{"formula": "cubic Be3LiNi4", "sg": "Im-3m, No. 229", "case": "spin-orbit: if heavy", "xc": "DFT-r2SCAN", "r2SCAN electron-phonon resistivity at 300 K in the lowest-resistivity direction, including any SOC correction [μΩ-cm]": 4.30, "resistivity along the most resistive direction divided by that along the least resistive (r²SCAN, any spin-orbit correction included)": 1.00, "ρ_ph(77 K) from Ziman's formula (r2SCAN, with any SOC correction) [μΩ-cm]": 0.37, "phonon-limited TCR at 300 K (r2SCAN, including any SOC correction) [% per K]": 0.434, "Drude relaxation time at 300 K (r2SCAN, with any spin-orbit correction) [fs]": 36.8, "plasma frequency ω_p (r²SCAN, with any spin-orbit correction) [eV]": 5.56}
{"formula": "Ti3C2S", "sg": "P63/mmc", "case": "spin-orbit: if heavy", "xc": "DFT-r2SCAN", "r2SCAN electron-phonon resistivity at 300 K in the lowest-resistivity direction, including any SOC correction [μΩ-cm]": 19.16, "resistivity along the most resistive direction divided by that along the least resistive (r²SCAN, any spin-orbit correction included)": 1.40, "phonon contribution to the electrical resistivity at 77 K (Ziman formula) [μΩ-cm]": 1.02, "phonon-limited TCR at 300 K (r2SCAN, including any SOC correction) [% per K]": 0.486, "Drude relaxation time at 300 K (r2SCAN, with any spin-orbit correction) [fs]": 37.3, "plasma frequency ω_p (r²SCAN, with any spin-orbit correction) [eV]": 2.49}
{"formula": "Ti4GaC3", "sg": "P63/mmc", "case": "spin-orbit: if heavy", "xc": "DFT-r2SCAN", "r2SCAN electron-phonon resistivity at 300 K in the lowest-resistivity direction, including any SOC correction [μΩ-cm]": 13.97, "resistivity along the most resistive direction divided by that along the least resistive (r²SCAN, any spin-orbit correction included)": 5.47, "ρ_ph(77 K) from Ziman's formula (r2SCAN, with any SOC correction) [μΩ-cm]": 2.35, "phonon-limited TCR at 300 K (r2SCAN, including any SOC correction) [% per K]": 0.420, "Drude relaxation time at 300 K (r2SCAN, with any spin-orbit correction) [fs]": 26.1, "plasma frequency ω_p (r²SCAN, with any spin-orbit correction) [eV]": 3.13}
{"formula": "Ba2Nb5O9", "sg": "P4/mmm", "case": "spin-orbit: if heavy", "xc": "DFT-r2SCAN", "r2SCAN electron-phonon resistivity at 300 K in the lowest-resistivity direction, including any SOC correction [μΩ-cm]": 17.02, "resistivity along the most resistive direction divided by that along the least resistive (r²SCAN, any spin-orbit correction included)": 6.42, "phonon contribution to the electrical resistivity at 77 K (Ziman formula) [μΩ-cm]": 1.65, "phonon-limited TCR at 300 K (r2SCAN, including any SOC correction) [% per K]": 0.450, "Drude relaxation time at 300 K (r2SCAN, with any spin-orbit correction) [fs]": 21.8, "plasma frequency ω_p (r²SCAN, with any spin-orbit correction) [eV]": 3.08}
{"formula": "tetragonal Ag5Pd6Zn", "sg": "P4/mmm, No. 123", "case": "spin-orbit: if heavy", "xc": "DFT-r2SCAN", "r2SCAN electron-phonon resistivity at 300 K in the lowest-resistivity direction, including any SOC correction [μΩ-cm]": 2.31, "resistivity along the most resistive direction divided by that along the least resistive (r²SCAN, any spin-orbit correction included)": 1.07, "ρ_ph(77 K) from Ziman's formula (r2SCAN, with any SOC correction) [μΩ-cm]": 0.42, "phonon-limited TCR at 300 K (r2SCAN, including any SOC correction) [% per K]": 0.353, "Drude transport lifetime τ_tr at T = 300 K [fs]": 47.8, "plasma energy ħω_p (r2SCAN) [eV]": 6.59}
{"formula": "trigonal Be2C2Ti", "sg": "P-3m1, No. 164", "case": "spin-orbit: if heavy", "xc": "DFT-r2SCAN", "r2SCAN electron-phonon resistivity at 300 K in the lowest-resistivity direction, including any SOC correction [μΩ-cm]": 18.34, "resistivity along the most resistive direction divided by that along the least resistive (r²SCAN, any spin-orbit correction included)": 1.01, "phonon contribution to the electrical resistivity at 77 K (Ziman formula) [μΩ-cm]": 0.88, "phonon-limited TCR at 300 K (r2SCAN, including any SOC correction) [% per K]": 0.519, "Drude relaxation time at 300 K (r2SCAN, with any spin-orbit correction) [fs]": 25.4, "plasma frequency ω_p (r²SCAN, with any spin-orbit correction) [eV]": 3.23}
{"formula": "rhombohedral Co3CuNi3Si14", "sg": "R3, No. 146", "case": "spin-orbit: if heavy", "xc": "DFT-r2SCAN", "r2SCAN electron-phonon resistivity at 300 K in the lowest-resistivity direction, including any SOC correction [μΩ-cm]": 6.98, "resistivity along the most resistive direction divided by that along the least resistive (r²SCAN, any spin-orbit correction included)": 1.05, "ρ_ph(77 K) from Ziman's formula (r2SCAN, with any SOC correction) [μΩ-cm]": 0.66, "phonon-limited TCR at 300 K (r2SCAN, including any SOC correction) [% per K]": 0.419, "Drude relaxation time at 300 K (r2SCAN, with any spin-orbit correction) [fs]": 28.8, "plasma frequency ω_p (r²SCAN, with any spin-orbit correction) [eV]": 4.89}
{"formula": "monoclinic NRhRuY4Zr", "sg": "C2, No. 5", "case": "spin-orbit: if heavy", "xc": "DFT-r2SCAN", "r2SCAN electron-phonon resistivity at 300 K in the lowest-resistivity direction, including any SOC correction [μΩ-cm]": 142.83, "resistivity along the most resistive direction divided by that along the least resistive (r²SCAN, any spin-orbit correction included)": 2.11, "ρ_ph(77 K) from Ziman's formula (r2SCAN, with any SOC correction) [μΩ-cm]": 31.83, "phonon-limited TCR at 300 K (r2SCAN, including any SOC correction) [% per K]": 0.357, "Drude relaxation time at 300 K (r2SCAN, with any spin-orbit correction) [fs]": 8.2, "plasma frequency ω_p (r²SCAN, with any spin-orbit correction) [eV]": 1.82}
{"formula": "rhombohedral N2ScTi", "sg": "R-3m, No. 166", "case": "spin-orbit: if heavy", "xc": "DFT-r2SCAN", "r2SCAN electron-phonon resistivity at 300 K in the lowest-resistivity direction, including any SOC correction [μΩ-cm]": 14.61, "resistivity along the most resistive direction divided by that along the least resistive (r²SCAN, any spin-orbit correction included)": 1.07, "phonon contribution to the electrical resistivity at 77 K (Ziman formula) [μΩ-cm]": 0.74, "phonon-limited TCR at 300 K (r2SCAN, including any SOC correction) [% per K]": 0.489, "Drude relaxation time at 300 K (r2SCAN, with any spin-orbit correction) [fs]": 9.7, "plasma frequency ω_p (r²SCAN, with any spin-orbit correction) [eV]": 5.74}
{"formula": "ScTi2B6", "sg": "P6/mmm", "case": "spin-orbit: if heavy", "xc": "DFT-r2SCAN", "r2SCAN electron-phonon resistivity at 300 K in the lowest-resistivity direction, including any SOC correction [μΩ-cm]": 6.29, "resistivity along the most resistive direction divided by that along the least resistive (r²SCAN, any spin-orbit correction included)": 1.27, "phonon-limited TCR at 300 K (r2SCAN, including any SOC correction) [% per K]": 0.546, "Drude relaxation time at 300 K (r2SCAN, with any spin-orbit correction) [fs]": 28.7, "plasma frequency ω_p (r²SCAN, with any spin-orbit correction) [eV]": 5.02, "r2SCAN resistivity of a square wire of width 8 nm at 300 K, including any spin-orbit correction [μΩ-cm]": 19.6}
{"formula": "tetragonal Mo10PSi5", "sg": "I422, No. 97", "xc": "DFT-r2SCAN", "r2SCAN electron-phonon resistivity at 300 K in the lowest-resistivity direction, including any SOC correction [μΩ-cm]": 62.51}
{"formula": "C16 copper dialuminide", "case": "spin-orbit: if heavy", "xc": "DFT-r2SCAN", "r2SCAN electron-phonon resistivity at 300 K in the lowest-resistivity direction, including any SOC correction [μΩ-cm]": 5.42, "resistivity along the most resistive direction divided by that along the least resistive (r²SCAN, any spin-orbit correction included)": 1.04, "ρ_ph(77 K) from Ziman's formula (r2SCAN, with any SOC correction) [μΩ-cm]": 0.68, "phonon-limited TCR at 300 K (r2SCAN, including any SOC correction) [% per K]": 0.382, "Drude relaxation time at 300 K (r2SCAN, with any spin-orbit correction) [fs]": 11.5, "plasma frequency ω_p (r²SCAN, with any spin-orbit correction) [eV]": 8.72}